Computed values

| Formula | Symmetry | Case | Functional | Remark | Result |
|---|---|---|---|---|---|
| amorphous InGaZnO4 generated with a cooling rate of 3 K/ps | - | Ga atom (bonded to 5 O; to 4 O without the defect; 3.32 Å from the defect) at an O vacancy (charge 0; the missing O was bonded to 2 In and 1 Zn; nearest metals Zn at 1.6 Å, In at 1.9 Å, In at 1.9 Å, Ga at 3.3 Å and Zn at 3.6 Å) | r²SCAN | such values missed their lab check; a learned potential made the glass | NQCC C_Q for Ga-71 -12.4 MHz; quadrupolar asymmetry 0.61 |
| clean TiN(100) | - | reaction [C2H2N3]* + Ru(EtCp)2 → EtCp* + [C2H2N3]Ru(EtCp)* (Ru(EtCp)2 = bis(ethylcyclopentadienyl)ruthenium) at a full inhibitor layer of 1,2,4-triazole (bound by triazole → C2H2N3* + ½ H2; 5.6 per nm²), simulation cell cross-section 1.78 nm² | rev-vdW-DF2//r2SCAN+rVV10 | not checked against measurements; from a constrained structure, not a true saddle | transition-state energy referenced to the reactants at infinite separation 8.30 eV; activation barrier relative to the adsorbed state 9.24 eV |
| an isolated pair of neutral Ga and Sr atoms | - | lowest electronic state found, the interaction energy over the bare nuclei's repulsion | scalar-relativistic r2SCAN | not checked against measurements | Coulomb screening factor for atoms 1.2 Å apart 0.00439; Coulomb screening factor for atoms 1.3 Å apart 0.00323; Coulomb screening factor for atoms 1.4 Å apart 0.00239; Coulomb screening factor for atoms 1.5 Å apart 0.00178; Coulomb screening factor for atoms 1.6 Å apart 0.00133; Coulomb screening factor for atoms 1.8 Å apart 0.000748 |
| the reaction O2* → 2 O* on Mo/Si-terminated tetragonal MoSi2(110) | - | - | RPBE//rev-vdW-DF2 | not checked against measurements | surface reaction energy ΔE, each adsorbate in its own cell -3.84 eV |
| gas-phase dissociative ionization e⁻ + AlHMeCl → AlHMe⁺ + Cl + 2 e⁻ | - | - | CCSD(T)//ωB97X-D3(BJ) | not checked against measurements | 0 K thermochemical threshold energy 11.81 eV |
| BCl on Ir(111) | - | - | rev-vdW-DF2 | - | minimum adsorbate–surface B–Ir distance 2.12 Å; r(B–Cl) within the adsorbate 1.74 Å |
| reaction (MeCp)* → cyclo[C(CH2)CHCHCHCH]* + H* on Pt(111) | - | - | r2SCAN+rVV10//rev-vdW-DF2 | the same calculation in rev-vdW-DF2 missed its lab check | activation energy from the adsorbed reactant 0.73 eV |
| gaseous ZnMe(OSiMe3) | - | name: methyl(trimethylsiloxo)zinc | ωB97M-V//ωB97X-D3(BJ) | not checked against measurements; the ion is at best metastable | electron affinity E(optimized neutral) − E(optimized anion) -0.07 eV; vertical photodetachment energy of the anion 1.08 eV |
| hydroxylated (010) surface of β-Ga2O3 with OH densities of 5.8 nm⁻² (terminal) and 5.8 nm⁻² (bridging) | - | surface O atom (bonded to 2 Ga, and to Mo of the adsorbate; 1.9 Å below the adsorbate-free surface's top heavy atom) beside the adsorbed product of the step O-H* + MoO2Cl2 → O-MoO2Cl* + HCl, coverage 0.73 × 10¹⁴ cm⁻² | r2SCAN+rVV10 | the product may have lower forms | shortest O–Ga bond length 1.86 Å; longest O–Ga bond length 1.98 Å; bond length between surface O and adsorbate Mo 1.94 Å |
| scandium monosilicide (ScSi) | Cmcm, orthorhombic | Sc randomly substituted for Si, 12% of Si sites, equivalent to 6.2 per 100 total lattice sites | GGA-PBEsol | - | density of states at the Fermi level 0.70 states/(eV atom) |
| amorphous TiO2 surface bearing 4.1 OH groups per nm² | - | reaction OH* + BuSH → SBu* + H2O (BuSH = butanethiol), simulation cell cross-section 1.46 nm² | r2SCAN+rVV10 | not checked against measurements; one patch of a glass that a learned potential made | reaction energy from the separated reactants to the adsorbed products -0.81 eV; E(separated products) − E(separated reactants) -0.07 eV; gaseous product desorption energy 0.74 eV |
| hydroxylated monoclinic HfO2(-111) surface with terminal and bridging OH densities of 2.3 and 2.3 nm⁻², respectively | - | reaction O-H* + Ta(NMe2)5 → O-Ta(NMe2)4* + HNMe2 (first ligand exchange), periodic surface cell, 1.31 nm² | rev-vdW-DF2//r2SCAN+rVV10 | r2SCAN+rVV10 missed its lab check on barriers; a barrierless path may exist | Ea from the adsorbed state 0.07 eV; apparent barrier referenced to separated reactants -1.03 eV; reverse activation energy from the adsorbed products 0.58 eV; overall kinetic barrier for reaction and desorption (largest cumulative climb between any state and a later one) 0.74 eV |
| amorphous Al2O3 bearing 7.2 OH groups per square nanometer | - | surface O atom (bonded to H and Al, and to Si of the adsorbate; 0.1 Å below the adsorbate-free surface's top heavy atom) beside intact adsorbed SiMeCl3, coverage 0.90 × 10¹⁴ cm⁻² | r2SCAN+rVV10 | one small patch, and a learned potential made the glass; the surface is metastable, as it has a lower form; at best metastable, as a reacted form is lower; a bond of the surface opens | O–H bond length 0.98 Å; O–Al bond length 1.88 Å; bond length between surface O and adsorbate Si 1.73 Å |
| nickel disilicide (NiSi2) | Fm-3m, cubic | suspended (111)-oriented film, 1.24 nm in thickness,, 12 atomic layers, Si termination top and bottom, bulk-truncated d12(Si–Ni) = 0.78 Å, ordered F adatoms (8 nm⁻²) on the top face only, 300 K, I ∥ [10-1] | r²SCAN | not checked against measurements | ballistic conductance per width G/W at -0.2 eV relative to the Fermi level 7.62 G₀/nm; ballistic conductance per width G/W at -0.1 eV relative to the Fermi level 7.32 G₀/nm; ballistic conductance per width G/W at +0.1 eV relative to the Fermi level 7.04 G₀/nm; ballistic conductance per width G/W at +0.2 eV relative to the Fermi level 8.28 G₀/nm |
| C/Mo(100) (bcc) with one C adatom per cell | - | surface cell area 159 Å² | r2SCAN + Boltzmann transport | this method missed its lab check; the bare face reconstructs in this cell | diffuse scattering fraction 1 - p (0 for specular scattering) 0.731; (ρ − ρ_bulk)·d per surface of a thick film 9.35 μΩ cm nm; diffuse surface scattering cross section per defect 15.4 Å²; increase in ρt over the clean surface, normalized to 1 defect per nm² 1.97 μΩ cm nm |
| clean (111) surface of rhodium | - | surface Rh atom (bonded to 9 Rh, and to Si of the adsorbate; 0.1 Å above the adsorbate-free surface's top heavy atom; one of 2 alike) beside intact adsorbed SiCl2, coverage 1.01 × 10¹⁴ cm⁻² | RPBE ΔSCF on r2SCAN+rVV10 geometries | its lab check passed, but had no case like this; at best metastable, as a reacted form is lower | rhodium 3d5/2 electron binding energy below the Fermi level after calibration against a single experimental peak 306.98 eV; binding energy offset of the rhodium 3d5/2 photoemission peak from the substrate's own peak -0.24 eV |
| (Al, Cl) co-doped anatase TiO2 (2 Al_Ti + 2 Cl_O in 8 f.u.) | - | lowest-energy config. found, stress = 0, SG P-1, ideal anatase axes, a ≤ b | DFT-LDA | not checked against measurements | a-axis lattice constant 3.670 Å; b-axis length 3.743 Å; unit-cell dimension c 10.844 Å; unit-cell volume per formula unit (V/Z) 37.11 Å³; maximum absolute deviation of the lattice angles α, β, γ from 90° 4.8 deg |
| the gas-phase reaction LaCp3(SMe2) → LaCp3 + Me2S | - | - | a collision-limit estimate on ωB97M-V//PBE0-D3(BJ) | not checked against measurements | log10 of an upper bound on the high-pressure rate constant in s⁻¹ at 200 °C 10.3; log10 of an upper bound on the high-pressure rate constant in s⁻¹ at 300 °C 11.7; log10 of an upper bound on the high-pressure rate constant in s⁻¹ at 400 °C 12.6 |
| amorphous mixed oxide of indium, gallium and zinc in the atomic proportions 5:1:6 | - | In atom (bonded to 5 O and 1 H; to 5 O without the defect; 2.36 Å from the defect) at an O vacancy holding two H (charge 0; as two H on metals; the missing O was bonded to 3 In; nearest metals In at 2.0 Å, In at 2.4 Å, In at 2.5 Å, In at 2.6 Å and In at 3.1 Å) | HSE06 on r2SCAN geometries | such values missed their lab check, which had only other elements; a learned potential made the glass; includes a lasting rearrangement of the glass | ¹¹⁵In nuclear quadrupole coupling constant (C_Q) -274 MHz |
| the aqueous equilibrium [Fe(H2O)6]³⁺ + C3H5O3⁻ ⇌ [Fe(C3H5O3)(H2O)4]²⁺ + 2 H2O | - | ligand, in any protonation state: L-lactate | PBE0-D3(BJ)/SMD//B3LYP-D4 with no outer waters | the same calculation in ωB97M-V/SMD missed its lab check; the method's mean absolute error on like measurements is 8.8 log units | log₁₀ K_bind (25 °C) 15.6 |
| V_O defect in the interface region of a-Al2O3 on a-InGaZnO4 | - | 1.2 Å into the amorphous Al2O3 from interface 1, total charge +1, reaction: H in the O vacancy → the vacancy + H on a nearby anion | r2SCAN + transition-state theory with a kT/h prefactor | one path at one site in one model; the reactants have a lower arrangement; not checked against measurements | lg(kf/s⁻¹), ZPE-corrected, at 125 °C -9.0; lg(kf/s⁻¹), ZPE-corrected, at 400 °C 0.2 |
| 4H-carborundum | - | substitutional Ti on the Si site (TiSi), 4H polytype, charge -1, spin 1/2, on the quasi-cubic site of Si, about C1 symmetry, nucleus: Si with 4 C at 1.83 to 1.90 Å, 3.08 Å from the atom with the most spin, mean of 2 alike | r2SCAN on HSE06 geometries | not fully relaxed; sensitive to the k-mesh; rough, as it's sensitive to the k-mesh; the isotropic part lacks core polarization | isotropic hyperfine constant a(²⁹Si) -34.1 MHz; silicon-29 dipolar hyperfine coupling constant (A∥ − A_iso)/2 -0.90 MHz |
| gas-phase dissociative electron attachment e⁻ + SbMe2(NCO) → SbMe2⁻ + NCO | - | - | r2SCAN-D4//ωB97X-D3(BJ) | not checked against measurements | 0 K thermochemical threshold energy 2.64 eV |
| two-atom system of uncharged As and Os in free space | - | energy: CM frame, scattering: classical, potential: repulsive part, state: lowest found | scalar-relativistic MP2 | not checked against measurements | diffusion cross section at 100 eV 4.68 Å²; diffusion cross section at 300 eV 3.06 Å²; diffusion cross section at 1000 eV 1.73 Å² |
| loss of F⁻ from AsOF3 on gas-phase electron attachment to leave neutral AsOF2 | - | - | B2GP-PLYP-D3(BJ)//ωB97X-D3(BJ) | not checked against measurements | 0 K thermochemical threshold energy 1.13 eV |
| the gas-phase dissociative ionization e⁻ + Mo(NtBu)2Br2 → Mo(NtBu)Br2 + NtBu⁺ (rearranged) + 2 e⁻ | - | - | r2SCAN-D4//ωB97X-D3(BJ) | not checked against measurements; the double hybrid and the other functionals disagree | 0 K thermochemical threshold energy 10.38 eV |
| tungsten silicide (WSi2) | I4/mmm, tetragonal | C11b-type, [110] compression, transverse and shear stresses relaxed | r²SCAN | past the first instability in r2SCAN | minimum phonon frequency over q-points commensurate with a small supercell at a compressive strain of 16% (excluding acoustic modes at Γ, imaginary given as negative) -2.59 THz |
| bixbyite yttrium sesquioxide | - | native O interstitial (O_i), charge -1, spin 1/2, about C1 symmetry, nucleus: Y with 6 O at 2.24 to 2.30 Å, 4.21 Å from the atom with the most spin | r2SCAN on HSE06 geometries | this charge is never the stable one | N↑ − N↓ in the atom's Voronoi cell 0.004 electrons |
| gas-phase dissociation TaF4(SMe)⁻ → TaF3(SMe)⁻ + F | - | - | ωB97M-V//ωB97X-D3(BJ) | not checked against measurements | D(0 K) 5.76 eV |
| (110) face of bare tungsten | - | ordered monolayer of the thiol C7H8S (R-SH → RS* + ½ H2, R = benzyl) | rev-vdW-DF2 | this kind of calculation missed its lab check | coverage Γ of lowest E per molecule (tested at 3.54, 4.04 and 4.72) 3.54 molecules/nm² |
| gas-phase dissociative electron attachment e⁻ + EtPO3H2 → CH2P(O)(OH)2⁻ + CH3 | - | parent molecule: ethylphosphonic acid | CCSD(T)//ωB97X-D3(BJ) | not checked against measurements | 0 K thermochemical threshold energy 1.96 eV |
| the gas-phase dissociation MgCpH⁻ → MgCp⁻ + H | - | - | ωB97M-V//ωB97X-D3(BJ) | not checked against measurements; more diffuse functions might bind the anion more; the ion is at best metastable | D(0 K) 1.81 eV |